Calculated properties

Calculations on neutral O in an interstitial position (Oᵢ) in alpha-calcium pentafluoroaluminate [C2/c] (28-atom host supercell, chemical potentials taken from the elemental phases) with DFT (PBE) yield a defect formation energy of 2.90 eV.
Calculations on a neutral Co vacancy (11-fold site) in Ag3Co3Sn2 [R-3m] (32-atom cell, from the pure elements) with DFT (PBE) yield a defect formation energy of -0.25 eV.
Calculations on a neutral Al interstitial in Li3AlGa2S3Se3 [Cm] (36-atom cell, from the pure elements) with PET-OMat-S+D3(BJ) (machine-learned potential) yield a defect formation energy of 0.78 eV.
With SevenNet-0 (machine-learned potential), we obtain for a neutral missing Ge atom (v_Ge) (site 2 of 2) in ScGe₂SbTe₅ [P3m1] (36-atom host supercell, chemical potentials taken from the elemental phases) (remark: doubtful: it includes the strain energy of another functional's geometry) a defect formation energy of 0.20 eV.
With r2SCAN meta-GGA, we obtain for a neutral K interstitial in NaKCl2 [P4/mmm] (32-atom cell, from the pure elements) a defect formation energy of 1.81 eV.
Calculations on a neutral missing Hf atom (v_Hf) in ordered Hf₀.₂₅Zr₀.₇₅N [R3̄m] (32-atom host supercell, chemical potentials taken from the elemental phases) with PET-OMat-S (machine-learned potential) yield a defect formation energy of 2.65 eV.
Calculations on a neutral H interstitial in HfGe5N8 [I-4] (28-atom cell, from the pure elements) with DFT (PBEsol) yield a defect formation energy of 0.88 eV.
Calculations on a neutral missing O atom (v_O) (site 1 of 5) in silica (SiO₂) [C2] (24-atom simulation cell, O-rich chemical potentials) with rSCAN (remark: doubtful: it includes the strain energy of another functional's geometry) yield a defect formation energy of 6.08 eV.
With r2SCAN meta-GGA, we obtain for a neutral missing O atom (v_O) (site 4 of 4) in Hf₂SnSiO₈ [Cmm2] (24-atom host supercell, chemical potentials taken from the elemental phases) a defect formation energy of 4.54 eV.
With PBE+D3(BJ), we obtain for a neutral Sb-on-In antisite defect (Sb_In) (site 5 of 5) in ordered InP₀.₈Sb₀.₂ [Cm] (30-atom host supercell, chemical potentials taken from the elemental phases) (remark: doubtful: it includes the strain energy of another functional's geometry) a defect formation energy of 1.92 eV.
Calculations on a neutral missing Nb atom (v_Nb) in WC-type niobium nitride [P6̄m2] (36-atom simulation cell, N-rich chemical potentials) with PET-MAD-S 1.6 (machine-learned potential) yield a defect formation energy of 0.15 eV.
Calculations on a neutral Se-on-Mo antisite defect (Se_Mo) (next to 6 Se) in ordered MoSe₁.₅Te₀.₅ [P3m1] (24-atom host supercell, chemical potentials taken from the elemental phases) with r²SCAN+rVV10 (remark: doubtful: it includes the strain energy of another functional's geometry) yield a defect formation energy of 5.25 eV.
Calculations on a neutral missing Sb atom (v_Sb) (site 4 of 6) in GaAl₅Sb₆ [Pm] (24-atom host supercell, chemical potentials taken from the elemental phases) with DFT (PBEsol) (remark: doubtful) yield a defect formation energy of 3.15 eV.
Calculations on a neutral S-on-Se antisite defect (S_Se) in LuNaSSe [I4₁md] (32-atom host supercell, chemical potentials taken from the elemental phases) with PBE+D3 (remark: doubtful: it includes the strain energy of another functional's geometry) yield a defect formation energy of -0.54 eV.
With DFT (PBEsol), we obtain for neutral interstitial Ge (Geᵢ) in GeSi₅ [Imm2] (30-atom simulation cell, Ge-rich chemical potentials) a defect formation energy of 3.38 eV.
With SevenNet-0 (machine-learned potential), we obtain for a neutral Br-on-Li antisite defect (Br_Li) in NaCl-type lithium bromide (54-atom simulation cell, Li-rich chemical potentials) a defect formation energy of 7.07 eV.
With SevenNet-l3i5 (machine-learned potential), we obtain for a neutral missing Sc atom (v_Sc) (site 1 of 4) in ordered Sc₀.₈₇₅Al₀.₁₂₅N [C2/m] (32-atom host supercell, chemical potentials taken from the elemental phases) a defect formation energy of 8.08 eV.
Calculations on a neutral S-on-Te antisite defect (S_Te) in Mg₄SSe₂Te [Cm] (32-atom host supercell, chemical potentials taken from the elemental phases) with DFT (PBEsol) yield a defect formation energy of -1.16 eV.
Calculations on a neutral Sc-on-Ta antisite defect (Sc_Ta) in scandium tantalate (ScTaO₄) [Cmmm] (in-plane biaxial strain of -1.6%, (001)-oriented ({001} in the tetragonal setting), supercell size 24 atoms, elemental reference states) with SevenNet-0 (machine-learned potential) yield a defect formation energy of 3.37 eV.
Calculations on a neutral missing W atom (v_W) in a sheet of tungsten diselenide (WSe₂) (36-atom simulation cell, Se-rich chemical potentials) with r2SCAN meta-GGA (remark: doubtful: it includes the strain energy of another functional's geometry) yield a defect formation energy of 3.74 eV.
With PBE+D3(BJ), we obtain for a neutral missing Cd atom (v_Cd) (next to 2 Cl and 4 I) in ordered CdI₁.₅Cl₀.₅ [R3̄m] (24-atom host supercell, chemical potentials taken from the elemental phases) (remark: doubtful) a defect formation energy of 3.50 eV.
Calculations on a neutral O vacancy in Hg2SiO4 [Fddd] (28-atom cell, from the pure elements) with DFT-LDA (remark: doubtful: it includes the strain energy of another functional's geometry) yield a defect formation energy of 3.90 eV.
Calculations on a neutral Ga interstitial in GaAlP2 [P-4m2] (32-atom cell, from the pure elements) with PET-MAD-S 1.6 (machine-learned potential) yield a defect formation energy of 3.55 eV.
With PET-MAD-S 1.6 (machine-learned potential), we obtain for a neutral Al-on-As antisite defect (Al_As) (next to 1 Al and 3 Ga) in GaAl₂PAs₂ [P3m1] (24-atom host supercell, chemical potentials taken from the elemental phases) a defect formation energy of 3.20 eV.